Within HSE06, a neutral nickel-on-arsenic antisite (NiAs) (4-fold site) in Ni₄Y₂GeAs₃ (space group P4̄m2) (30-atom cell) is found to have a mean density of states in a window of roughly ±0.4 eV centred on EF of 0.353 states/eV per atom.
A neutral Hf-on-Ti antisite in HfTiMo2N4 (space group C2/m) (32-atom cell) was studied in PBEsol (remark: doubtful: it relaxed to a cell whose proportions differ from the given one's by over 8%), where its mean density of states in a window of roughly ±0.4 eV centred on EF equals 0.369 states/eV per atom.
AgY₅SeS₃ (space group Cm) was studied in r2SCAN, where its mean density of states in a window of roughly ±0.4 eV centred on EF equals 0.462 states/eV per atom and its enthalpy of mixing ΔH_mix from the C2/m end members Y₅AgSe₄ and Y₅AgS₄ equals 2.493 meV/atom.
Within BEEF-vdW, ZnTiHf₃ (space group Cmcm) is found to have a mean density of states in a window of roughly ±0.4 eV centred on EF of 1.141 states/eV per atom.
Within GAM, Al₂In₃N₃As₂ (space group Cm) is found to have a mean density of states in a window of roughly ±0.4 eV centred on EF of 0.053 states/eV per atom.
TaSe4 (space group P4/mcc) was studied in PBEsol+SOC, where its mean density of states in a window of roughly ±0.4 eV centred on EF equals 0.274 states/eV per atom.
A neutral fluorine interstitial (Fᵢ) in In₂IrO₆ (space group Pnnm) (36-atom cell) was studied in PBEsol, where its mean density of states in a window of roughly ±0.4 eV centred on EF equals 0.525 states/eV per atom.
Niobium-site cadmium (CdNb) in cubic Laves phase Co₂Nb (1 in 8) was studied in HSEsol, where its mean density of states in a window of roughly ±0.4 eV centred on EF equals 0.488 states/eV per atom, its spin polarization around the Fermi energy equals -4.04 %, its total magnetic moment per cell equals 35.85 μ_B and its largest local magnetic moment (spin contribution) equals 2.202 μ_B.
V3FePt12 (space group P4/mmm) was studied in r2SCAN, where its mean density of states in a window of roughly ±0.4 eV centred on EF equals 0.858 states/eV per atom, its spin polarization around the Fermi energy equals 34.28 %, its shear modulus (VRH average) equals 109.0 GPa, its aggregate Young's modulus Y (VRH) equals 285.5 GPa, its elastic tensor component C11 equals 357.1 GPa and its elastic tensor component C12 equals 193.1 GPa.
Al₃SbAs₂ (space group Cmcm) was studied in HSE06, where its mean density of states in a window of roughly ±0.4 eV centred on EF equals 0.229 states/eV per atom.
Within PBEsol, molybdenum-site titanium (TiMo) (next to 4 Mo and 4 Nb) in Mo₅Nb₇ (space group Cmmm) (1 in 10) is found to have a mean density of states in a window of roughly ±0.4 eV centred on EF of 0.935 states/eV per atom.
Within PBEsol, Y5Ag (space group P4/mmm) is found to have a mean density of states in a window of roughly ±0.4 eV centred on EF of 1.423 states/eV per atom.
Within TM, Al₂GaPt₄Y (space group R3̄m) is found to have a mean density of states in a window of roughly ±0.4 eV centred on EF of 0.262 states/eV per atom.
Within r2SCAN+SOC, SrCaNb2O6 (space group I-42m) is found to have a mean density of states in a window of roughly ±0.4 eV centred on EF of 0.287 states/eV per atom.
Within HSE06, Al substituting for Zn in PtAu2Zn (space group P4mm) (12.5% Al) is found to have a mean density of states in a window of roughly ±0.4 eV centred on EF of 0.251 states/eV per atom.
Ca2Pd2Ag (space group C2/m) was studied in N12, where its mean density of states in a window of roughly ±0.4 eV centred on EF equals 0.361 states/eV per atom.
Within HSE06, Ba6ZnHg2In3 (space group Immm) is found to have a mean density of states in a window of roughly ±0.4 eV centred on EF of 0.676 states/eV per atom and an enthalpy of mixing ΔH_mix from the Fm3̄m end members Ba₂ZnIn and Ba₂HgIn of -0.009 meV/atom.
Within r2SCAN+SOC, NiSiP2 (space group P3m1) is found to have a mean density of states in a window of roughly ±0.4 eV centred on EF of 0.357 states/eV per atom.
A neutral Ir vacancy in Mo6IrCu (space group Pm-3) (32-atom cell) was studied in HISS, where its mean density of states in a window of roughly ±0.4 eV centred on EF equals 0.720 states/eV per atom.
Within HSE03, aluminum-site tin (SnAl) (15-fold site) in Al₈Ir₂Ge (space group C2/m) (12.5% Sn) is found to have a mean density of states in a window of roughly ±0.4 eV centred on EF of 0.171 states/eV per atom.
Within r2SCAN+SOC, selenium-site phosphorus (PSe) in Sc₂Se (space group P3̄m1) (1 in 9) is found to have a mean density of states in a window of roughly ±0.4 eV centred on EF of 1.069 states/eV per atom.
Within PBEsol, RhScAs (space group P31m) is found to have a mean density of states in a window of roughly ±0.4 eV centred on EF of 0.641 states/eV per atom.
Within vdW-DF3-opt2, platinum-site silver (AgPt) in PtCaP (space group P6̄m2) (25% Ag) is found to have a mean density of states in a window of roughly ±0.4 eV centred on EF of 0.361 states/eV per atom.
Within r2SCAN+SOC, zirconium-site hafnium (HfZr) (next to 1 N) in Nb₂Zr₂CN (space group P4mm) (25% Hf) is found to have a mean density of states in a window of roughly ±0.4 eV centred on EF of 0.603 states/eV per atom.
Titanium-site silver (AgTi) in Ti₂NbHf₂C₅ (space group R3̄m) (1 in 8) was studied in r2SCAN+SOC, where its mean density of states in a window of roughly ±0.4 eV centred on EF equals 0.282 states/eV per atom.
Within r2SCAN, a neutral vacant nitrogen site (VN) in PtCrMo₂N (space group P4/mmm) (30-atom cell) (remark: doubtful) is found to have a mean density of states in a window of roughly ±0.4 eV centred on EF of 0.721 states/eV per atom, a spin polarization around the Fermi energy of -9.34 %, a total magnetic moment per cell of 5.793 μ_B and a largest local magnetic moment (spin contribution) of 2.240 μ_B.
Within PBEsol, FeCo2Pt5Ni2 (space group P4/mmm) is found to have a mean density of states in a window of roughly ±0.4 eV centred on EF of 1.205 states/eV per atom, a spin polarization around the Fermi energy of -41.68 % and a largest local magnetic moment (spin contribution) of 2.890 μ_B.
Ga substituting for Pt in RhPtCu2 (space group P4/mmm) (1 in 8) was studied in WC, where its mean density of states in a window of roughly ±0.4 eV centred on EF equals 1.255 states/eV per atom.
NiCu₂O₃ (space group Pmmn) was studied in r2SCAN (remark: not the ground state), where its mean density of states in a window of roughly ±0.4 eV centred on EF equals 0.380 states/eV per atom, its spin polarization around the Fermi energy equals 10.45 % and its largest local magnetic moment (spin contribution) equals 1.607 μ_B.
Within HSE06, Ir₃MnLa₂ (space group R3̄m) is found to have a mean density of states in a window of roughly ±0.4 eV centred on EF of 0.486 states/eV per atom, a spin polarization around the Fermi energy of 4.50 % and a largest local magnetic moment (spin contribution) of 4.163 μ_B.
Within rev-vdW-DF2, phosphorus-site sulfur (SP) (next to 3 B) in InBP₂ (space group R3m) (25% S) is found to have a mean density of states in a window of roughly ±0.4 eV centred on EF of 0.242 states/eV per atom.
Within WC, phosphorus-site silicon (SiP) in ordered In₀.₅Ga₀.₅P₀.₅Sb₀.₅ (space group P3m1) (25% Si) is found to have a mean density of states in a window of roughly ±0.4 eV centred on EF of 0.168 states/eV per atom.